According to r2SCAN+rVV10, stannite Cu2HgSiTe4 (I-42m) has an electron effective mass m* of 0.15 m0.
At the r2SCAN level, Bi3AuO6 (P2/m) shows an electron effective mass m* of 1.20 m0.
At the r2SCAN+rVV10 level, CrO₃ (Pnma) shows an electron effective mass m* of 1.20 m0.
At the r2SCAN level, MgBaPF (P4/nmm) shows an electron effective mass m* of 0.55 m0.